{"formula": "monoclinic SnIrS3", "sg": "P2_1/m, monoclinic", "xc": "r2SCAN+rVV10", "mean Bader effective charge QB of Sn [e]": 1.24, "mean Bader effective charge QB of Ir [e]": 0.58, "mean Bader effective charge QB of S [e]": -0.61}
{"formula": "orthorhombic MgNi5As2", "sg": "Immm, orthorhombic", "xc": "r2SCAN", "mean Bader effective charge QB of Mg [e]": 1.64, "mean Bader effective charge QB of Ni [e]": -0.11, "mean Bader effective charge QB of As [e]": -0.54}
{"formula": "monoclinic Li2In2Se3S", "sg": "C2, monoclinic", "xc": "r2SCAN+rVV10", "mean Bader effective charge QB of Li [e]": 0.88, "mean Bader effective charge QB of In [e]": 1.21, "mean Bader effective charge QB of Se [e]": -1.01, "mean Bader effective charge QB of S [e]": -1.14}
{"formula": "monoclinic Ni2Pt6Sn", "sg": "C2/m, monoclinic", "xc": "r2SCAN", "mean Bader effective charge QB of Ni [e]": 0.44, "mean Bader effective charge QB of Pt [e]": -0.34, "mean Bader effective charge QB of Sn [e]": 1.16}
{"formula": "cubic Rb2BiNpO6", "sg": "Fm-3m, cubic", "xc": "r2SCAN", "mean Bader effective charge QB of Rb [e]": 0.86, "mean Bader effective charge QB of Bi [e]": 2.04, "mean Bader effective charge QB of Np [e]": 2.90, "mean Bader effective charge QB of O [e]": -1.11}
{"formula": "tetragonal Ni9SnGe2", "sg": "P4/mmm, tetragonal", "xc": "r2SCAN", "mean Bader effective charge QB of Ni [e]": -0.11, "mean Bader effective charge QB of Sn [e]": 0.60, "mean Bader effective charge QB of Ge [e]": 0.21}
{"formula": "orthorhombic YRh2In5", "sg": "Immm, orthorhombic", "xc": "r2SCAN", "mean Bader effective charge QB of Y [e]": 1.75, "mean Bader effective charge QB of Rh [e]": -1.23, "mean Bader effective charge QB of In [e]": 0.14}
{"formula": "tetragonal La4Zn", "sg": "I4/mmm, tetragonal", "xc": "r2SCAN", "mean Bader effective charge QB of La [e]": 0.33, "mean Bader effective charge QB of Zn [e]": -1.31}